DFT results

| formula | space group | case | measured | theory | remark | result |
|---|---|---|---|---|---|---|
| Ag6Bi2SC4O16 | Fd-3 | - | - | revM06 | - | calculated direct band gap 0.751 eV |
| monoclinic Na6AsPS8 | Pm | -1% [001] uniaxial strain | - | PBE0 | - | calculated direct band gap 4.203 eV |
| As2Sb2STe5 | - | two-dimensional structure | - | r²SCAN | - | calculated direct band gap 0.604 eV |
| monoclinic BaCaGeS4 | P2_1/m | -2% [100] uniaxial strain | - | HSE | - | calculated direct band gap 3.774 eV |
| monoclinic Li2CdSiS2Se2 | Cc | (001) biaxial strain, ε = -1.5% | - | r²SCAN | - | calculated direct band gap 2.542 eV |
| N-Nb2O5 | C2/m | (001) biaxial strain, ε∥ = -3.6%, ε⊥ = 0 | unstrained Nb2O5 (orthorhombic, Pbam): band gap = 3.5 eV | HSE | - | calculated direct band gap 3.729 eV; energy difference ΔE with respect to the unstrained lattice 49.78 meV/atom; mean in-plane stress (negative in compression) -15.47 GPa |
| orthorhombic Sb2Se3 | Pnma | +1.5% shear strain between [001] and [010] | unstrained Sb2Se3 (orthorhombic, Pnma): smallest direct gap = 1.17 eV (298 K) | HSE06+D3 | - | calculated direct band gap 1.466 eV; mh* (harmonic average over directions) 0.661 mₑ; energy difference ΔE with respect to the unstrained lattice 0.433 meV/atom; shear component of the stress tensor 0.353 GPa |
| PdF2-type NiF2 | Pa-3 | spins up-up-down-down | NiF2 (P42/mnm): band gap = 9.0 eV | evGW0@r²SCAN | - | calculated direct band gap 7.108 eV |
| orthorhombic CsMg2Cd2As3 | Pmmm | - | - | WC | - | calculated direct band gap 0.573 eV |
| rhombohedral RaPdCl6 | R-3m | - | - | HSE | - | calculated direct band gap 2.070 eV; mh* (harmonic average over directions) 1.708 mₑ |
| orthorhombic CaS2 | Pna2_1 | - | - | mBJ | - | calculated direct band gap 3.128 eV |
| tetragonal SnGeSe4 | P-42c | - | - | LDA | doubtful: it relaxed to a cell whose proportions differ from the given one's by over 8% | calculated direct band gap 0.063 eV |
| ScBi2SeS3Cl | Cm | +1.5% biaxial strain in the (001) plane, other dimensions held | - | HSE | - | calculated direct band gap 2.801 eV; energy difference ΔE with respect to the unstrained lattice 3.341 meV/atom; mean in-plane stress (negative in compression) 1.512 GPa |
| MgCdHg2Se4 | P3m1 | - | - | HSE | - | calculated direct band gap 0.588 eV |
| monoclinic NaLiMgZrSe4 | P2/m | -1% [100] uniaxial strain | - | revPBE0 | - | calculated direct band gap 2.036 eV |
| trigonal Hf4SnS9Se | P3m1 | - | - | PBEsol0 | - | calculated direct band gap 2.861 eV |
| pyrochlore Sc2Ge2O7 | - | using the Sc2Ti2O7 cell parameters | - | r²SCAN | - | calculated direct band gap 4.095 eV |
| cubic NaSrHgBi | F-43m | (001) biaxial strain, ε = -3% | - | HSE03 | - | calculated direct band gap 0.451 eV |
| La2PbI2 | R-3m | +1% biaxial strain in the (001) plane | - | HSE06+D3 | - | calculated direct band gap 0.939 eV; median optical transition energy 2.999 eV; energy difference ΔE with respect to the unstrained lattice 1.320 meV/atom; mean in-plane stress (negative in compression) 0.583 GPa |
| tetragonal BeNa2GeS4 | I-4 | - | - | MS2 | - | calculated direct band gap 3.669 eV |
| ilmenite CdSnO3 | R-3 | - | band gap = 3.07 eV (ilmenite) | QSGW | - | calculated direct band gap 3.826 eV |
| rhombohedral SrIn2SnO6 | R-3 | - | - | r²SCANh | - | calculated direct band gap 3.790 eV |
| tetragonal Cu2CdHfSe4 | I-42m | -0.5% [001] uniaxial strain | - | GGA-PBEsol | - | calculated direct band gap 1.047 eV |
| orthorhombic LuCuO3 | Pbcm | under +1.5% shear between [010] and [001] | - | r²SCAN-L | - | calculated direct band gap 1.087 eV |
| monoclinic Ca5N2SeS | Cm | - | - | HSE | - | calculated direct band gap 2.228 eV; mh* (harmonic average over directions) 0.692 mₑ |
| C5H10CdN4O4S2 | P212121 | at 4 GPa | - | DSH | - | calculated direct band gap 6.750 eV |
| La2Sn2O7 | Fd-3m | - | optical gap = 3.93 eV (cubic, hydrothermal powder, 13 nm crystallites, from absorption edge, UV-vis diffuse reflectance) | evGW0@r²SCAN | - | calculated direct band gap 4.892 eV |
| triclinic C10HgMn2O10 | P-1 | (010) biaxial strain, ε = +4.5% | - | r²SCAN | - | calculated direct band gap 3.051 eV |
| C6H12N2Te4 | P-1 | - | - | rMGGAC | - | calculated direct band gap 1.335 eV |
| BeCd3TeSe3 | R3m | - | - | PBE0-1/3 | - | calculated direct band gap 3.025 eV |
| orthorhombic Al4ZrGeS10 | Amm2 | (100) biaxial strain, ε = -0.5% | - | HSE | - | calculated direct band gap 1.590 eV |
| trigonal TiPt2S5Se | P3m1 | (0001) biaxial strain, ε = +1% | - | M06-SX | - | calculated direct band gap 1.152 eV |